Ti6Ir7Al16 in #225, substitutional tantalum on the titanium site, 1 of 6 replaced by r2SCAN+SOC => substitution energy 0.20 eV
Hf5Te4 in #87, substitutional iodine on the tellurium site, 1 of 12 replaced by WC (remark: doubtful: it includes the strain energy of another functional's geometry) => substitution energy 0.83 eV
Ba2Pd6AlAs in #166, substitutional indium on the aluminum site, 1 of 4 replaced by MACE-MPA-0 (machine-learned potential) => substitution energy 0.73 eV
Y2CoPdC in #123, substitutional zinc on the palladium site, 1 of 6 replaced by HSE => substitution energy 1.11 eV
Ge13Si in #146, substitutional phosphorus on the germanium site (site 5 of 5), 1 of 52 replaced by GGA-PBEsol (remark: doubtful) => substitution energy 0.40 eV
Ga4BP5 in #119, substitutional antimony on the phosphorus site (site 2 of 3), 1 of 25 replaced by HSE (remark: doubtful: it includes the strain energy of another functional's geometry) => substitution energy 0.78 eV
strontium tetraborate in #31, substitutional nitrogen on the oxygen site (site 3 of 4), 1 of 28 replaced by r2SCAN+D3(BJ)-ATM (remark: doubtful: it includes the strain energy of another functional's geometry) => substitution energy 5.16 eV
KAuBr6 in #2, substitutional strontium on the potassium site, 1 of 4 replaced by r2SCAN+SOC (remark: doubtful: it includes the strain energy of another functional's geometry) => substitution energy -1.92 eV
ZrTi2SnS8 in #10, substitutional niobium on the tin site, 1 of 4 replaced by PET-OMat-S+D3(BJ) (machine-learned potential) => substitution energy -1.95 eV
Nb3Ni in Pm-3n, Cu substituting for Ni, 1 in 8 by GGA-PBEsol => substitution energy 0.55 eV
Ag5CuAl4 in Pm, Zn substituting for Ag (site 4 of 5), 1 in 20 by PET-OMat-S (machine-learned potential) => substitution energy 0.16 eV
Hf2Si in I4/mcm, Nb substituting for Hf, 1 in 16 by GGA-PBEsol => substitution energy 0.17 eV
AgCu4 in #139, substitutional nickel on the copper site (next to 12 Cu), 1 of 20 replaced by r²SCAN => substitution energy 0.05 eV
Ti4MoC5 in R-3m, Si substituting for C (site 1 of 3), 1 in 20 by r²SCAN => substitution energy 3.78 eV
TiPd7 in #12, substitutional cadmium on the palladium site (next to 12 Pd), 1 of 28 replaced by GGA-PBEsol (remark: doubtful: it relaxed to a cell whose proportions differ from the given one's by over 8%) => substitution energy -0.81 eV
HgZnSTe in #3, substitutional arsenic on the tellurium site (next to 1 Hg and 3 Zn), 1 of 6 replaced by DFT-LDA (remark: doubtful: it includes the strain energy of another functional's geometry) => substitution energy 0.67 eV